DFT results

Task: estimate the r2SCAN+rVV10 result for Rb3Y3NpS8 (R-3m, no. 166).
Answer: first-neighbor distance r(Np–S) 2.71 Å, first-neighbor distance r(Y–S) 2.75 Å and first-neighbor distance r(Rb–S) 3.32 Å

Task: estimate the r2SCAN+rVV10 result for RbKPaBr6 (P-31c).
Answer: average Bader charge of Rb 0.87 e, average Bader charge of K 0.85 e, average Bader charge of Pa 2.34 e and average Bader charge of Br -0.68 e

Q: What does r2SCAN+rVV10 give for C26H34N8NiO6S2 (P-1, no. 2)?
A: The energy above hull (E_hull) is 272 meV/atom, the cohesive energy E_c is 4.64 eV atom⁻¹ and the density is 1.56 g/cc.

Q: What does HSE06 give for SrAg2Se2 (I4/mmm, no. 139)?
A: The theoretical band gap is 1.25 eV.

Q: What does r²SCAN give for V8C2N (C2/m, no. 12)?
A: The bare Drude plasma energy is 3.09 eV, the minimum Drude plasma frequency over polarization directions is 2.84 eV, the lowest plasmon energy ħω_pl is 14.71 eV, the solar-weighted absorptance of an optically thick sample is 40 %, the luminous transmittance T_lum for a 10 nm thin film is 17 % and the hyperbolic window width is 0.00 eV.

Q: What does r²SCAN give for Pd2Au3Sn2 (C2/m)?
A: The EFG tensor eigenvalue V_zz for Pd is -4.03 ×10²¹ V/m², the Pd-site field-gradient asymmetry parameter is 0.10, the Pd quadrupolar coupling magnitude is 64.3 MHz, the position of the highest-frequency peak in the palladium NQR spectrum is 19.2 MHz, the EFG tensor eigenvalue V_zz for Sn is -13.3 ×10²¹ V/m² and the Sn-site field-gradient asymmetry parameter is 0.22.

Q: What does r2SCAN+rVV10 give for ordered La2BiSb0.5As0.5 (P2/m, no. 10)?
A: The imaginary dielectric function ε_2 (interband only) at 3 eV is 11 and the imaginary dielectric function ε_2 (interband only) at 5 eV is 10.

Task: estimate the r2SCAN+rVV10 result for C6H10N2Na2O10S2Zn (P2_1/c, no. 14).
Answer: EFG tensor eigenvalue V_zz for Na 0.94 ×10²¹ V/m², Na-site field-gradient asymmetry parameter 0.40, Na quadrupolar coupling magnitude 2.37 MHz, position of the highest-frequency peak in the sodium NQR spectrum 1.22 MHz, EFG tensor eigenvalue V_zz for Zn -5.50 ×10²¹ V/m² and Zn-site field-gradient asymmetry parameter 0.93

Q: What does r2SCAN+rVV10 give for Rb6OTe2 (P-3m1, no. 164)?
A: The energy above hull (E_hull) is 0.0 meV/atom, the cohesive energy E_c is 2.64 eV atom⁻¹, the density is 4.00 g/cc and the SOC-corrected formation energy is -1.212 eV atom⁻¹.

Q: What does r2SCAN+rVV10 give for ordered Ba0.75Ca0.25S (Cmmm, no. 65)?
A: The m_e* is 0.48 m_0.

Q: What does r²SCAN give for NaEuAlH6 (F-43m, no. 216)?
A: The formation energy from the elements is -0.38 eV atom⁻¹.

Task: estimate the r2SCAN+U result for RbTl2PuCl6 (P2_1/c, no. 14).
Answer: magnetic moment on the plutonium atom 4.72 μB

Q: What does r²SCAN give for SrPdGaSn (R3m, no. 160)?
A: The occupation n_4d per Pd atom is 9.4, the occupied Pd 4d band center relative to the Fermi level is -3.27 eV, the occupation n_4s per Ga atom is 1.3, the occupied Ga 4s band center relative to the Fermi level is -6.12 eV, the occupation n_4p per Ga atom is 2.4 and the occupied Ga 4p band center relative to the Fermi level is -2.54 eV.

Q: What does r2SCAN+U give for Ca2Mn(PO4)2·2H2O (P-1, no. 2)?
A: The bulk modulus K is 84 GPa.

Q: What does r2SCAN with spin–orbit coupling give for LiGaBr4 (P21/c)?
A: The electronic band gap at the r2SCAN+SOC level is 3.87 eV.

Q: What does r2SCAN+U give for TlBaMoF6 (P-31c, no. 163)?
A: The occupation n_4d per Mo atom is 3.9, the centroid of the occupied Mo 4d PDOS (E_VBM = 0) is -2.55 eV, the occupation n_2p per F atom is 5.7 and the centroid of the occupied F 2p PDOS (E_VBM = 0) is -4.30 eV.